Calculated properties

TASK predicts that interstitial H near the interface of amorphous HfO2 on amorphous InGa3Zn2O8 (3.4 Å into the amorphous HfO2 from interface 2, bonded to 1 O at charge +1, bonded to 2 Hf at charge -1) (remark: one site in one model; shallow levels aren't counted) has a stable charge across the gap of amorphous InGa3Zn2O8 of 1 e.